Computed values

Crystal  Space group  System  Theory  Remark  Result
c-boron nitride  -  H interstitial (H_i), charge +1, defect conc. 1E20 cm-3, w/o free-carrier scattering  r2SCAN + T-matrix and Boltzmann transport  this method missed its lab check on dopants that give free carriers; the defect's scattering is probably a little low; rough, as an atom is too loosely held to be harmonic  mean phonon-defect scattering rate τ⁻¹ at a frequency of 3 THz 0.20 ns⁻¹; mean phonon-defect scattering rate τ⁻¹ at a frequency of 4 THz 0.74 ns⁻¹; mean phonon-defect scattering rate τ⁻¹ at a frequency of 6 THz 6.3 ns⁻¹; mean phonon-defect scattering rate τ⁻¹ at a frequency of 8 THz 62 ns⁻¹; mean phonon-defect scattering rate τ⁻¹ at a frequency of 12 THz 110 ns⁻¹; mean phonon-defect scattering rate τ⁻¹ at a frequency of 16 THz 55 ns⁻¹
3C-silicon carbide  F-43m, cubic  Cr at the Si position (Cr_Si), 1×10^20 uncharged defects per cm³, each with 2 unpaired electrons  PBEsol (partly with r2SCAN force constants) + T-matrix and Boltzmann transport  the same calculation in r2SCAN missed its lab check; leaves out scattering by the defect's spin or reorientation; from a small supercell, whose images affect the defect strongly  mean phonon-defect scattering rate τ⁻¹ at a frequency of 2 THz 0.14 ns⁻¹; mean phonon-defect scattering rate τ⁻¹ at a frequency of 3 THz 0.90 ns⁻¹; mean phonon-defect scattering rate τ⁻¹ at a frequency of 4 THz 4.3 ns⁻¹; mean phonon-defect scattering rate τ⁻¹ at a frequency of 6 THz 160 ns⁻¹; mean phonon-defect scattering rate τ⁻¹ at a frequency of 8 THz 100 ns⁻¹; mean phonon-defect scattering rate τ⁻¹ at a frequency of 12 THz 64 ns⁻¹
magnesia (MgO)  Fm-3m, cubic  V_O, charge +2, defect conc. 1E20 cm-3, w/o free-carrier scattering  PBEsol (partly with r2SCAN force constants) + T-matrix and Boltzmann transport  the same calculation in r2SCAN missed its lab check on dopants that give free carriers; the defect's scattering is probably a little low; a lower structure may have been missed; this charge state may not be the stable one  mean phonon-defect scattering rate τ⁻¹ at a frequency of 2 THz 1.6 ns⁻¹; mean phonon-defect scattering rate τ⁻¹ at a frequency of 3 THz 7.4 ns⁻¹; mean phonon-defect scattering rate τ⁻¹ at a frequency of 4 THz 17 ns⁻¹; mean phonon-defect scattering rate τ⁻¹ at a frequency of 6 THz 58 ns⁻¹; mean phonon-defect scattering rate τ⁻¹ at a frequency of 8 THz 150 ns⁻¹; mean phonon-defect scattering rate τ⁻¹ at a frequency of 12 THz 170 ns⁻¹
wurtzite GaN  P63mc  Bi on Ga's site, neutral, 1e20 defects/cm³  HSE06 (partly with r2SCAN force constants) + T-matrix and Boltzmann transport  the same calculation in r2SCAN missed its lab check  mean phonon-defect scattering rate τ⁻¹ at a frequency of 1 THz 0.96 ns⁻¹; mean phonon-defect scattering rate τ⁻¹ at a frequency of 1.5 THz 15 ns⁻¹; mean phonon-defect scattering rate τ⁻¹ at a frequency of 2 THz 390 ns⁻¹; mean phonon-defect scattering rate τ⁻¹ at a frequency of 3 THz 76 ns⁻¹; mean phonon-defect scattering rate τ⁻¹ at a frequency of 4 THz 55 ns⁻¹; mean phonon-defect scattering rate τ⁻¹ at a frequency of 6 THz 54 ns⁻¹